Computed values

C₅H₅ClIN (space group P2₁/m), uniaxial strain ∥ [001]: -2.25%
functional: r2SCAN+D4
remark: doubtful
mean electron mass: 2.85 electron masses

BaTl2Se2O8 (space group R-3m)
functional: r2SCAN meta-GGA
mean electron mass: 0.60 electron masses

Ga2AlAs2P (space group P3m1)
functional: DFT (PBEsol)
mean electron mass: 0.12 electron masses

ordered Al₀.₂₅Ga₀.₇₅SBr (space group Cm)
functional: r2SCAN+D3(BJ)
mean electron mass: 0.39 electron masses